First-principles data

* zinc-blende Si0.5Ge0.5 [#216], H_i–H_i center, an ordered alloy, charge 0, C2v symmetry: RPBE at r2SCAN's lattice bond length H-H (at the defect, 64-site cell, one k-point) 0.773 Å